DFT-PBEsol predicts that triclinic BaAu2SiO3Se (P1) has a calculated Eg^dir of 1.418 eV. evGW0@r²SCAN predicts that Ba3Hf2O7 (I4/mmm) (-1.5% biaxial strain in the (100) plane) has a calculated Eg^dir of 5.199 eV.